First-principles data

[r2SCAN+rVV10] shorted metal-ferroelectric-metal structure of Pca2_1 Hf₀.₅Zr₀.₅O₂(001) with Ta-terminated TaN(111) as top and bottom electrodes, 8 cation planes thick, ordered alloy, rock-salt TaN strained to fit the film, abrupt single-domain model, polarization counted from cubic fluorite, with 1/2 F added for each outermost cation at its top interface, polarized away from the top interface, at the interface that the polarization points toward (remark: not checked against measurements; an electrode reconstructed): number of contacts per unit area between film O and electrode Ta atoms = 10.1 per nm², smallest interatomic separation between film-side O and electrode-side Ta = 2.00 Å, ⟨d⟩ of O(film)–Ta(electrode) contacts = 2.13 Å, number of contacts per unit area between film Zr and electrode Ta atoms = 15.1 per nm², smallest interatomic separation between film-side Zr and electrode-side Ta = 2.91 Å, ⟨d⟩ of Zr(film)–Ta(electrode) contacts = 3.32 Å